First-principles data

1. Nb2N (P-31m), dissolved Co, rich limits set by the pure elements or spontaneous vacancies, ignoring other compounds: RPBE on r2SCAN geometries (remark: the same calculation in r2SCAN missed its lab check; this route is in doubt) equilibrium activation energy of diffusion by Nb vacancies, from its most stable site (Nb-rich) 4.90 eV, equilibrium activation energy of diffusion by Nb vacancies, from its most stable site (N-rich) 3.68 eV